First-principles data

pristine W(110) compared with an amorphous Si₃N₄ surface carrying 4.3 NH₂ and 4.3 NH groups per nm², initial uptake of HfCl4 after the inhibitor 1-hexyne (100 Pa; a layer with a one-molecule gap in each cell wherever it stays), under 10 Pa of precursor / transition-state theory on r²SCAN+rVV10 (no better than guessing on published processes) (remark: this method missed its lab check on sticking probabilities; first steps on ideal surfaces, not a film's selectivity; one patch of a glass that a learned potential made; the slab has a lower form; this approach missed its lab check on selectivity; uptake on Si3N4 may be too high; uptake on W(110) is rough) / log10 of the uptake rate on W(110) over that on Si3N4 (150 °C): -15.4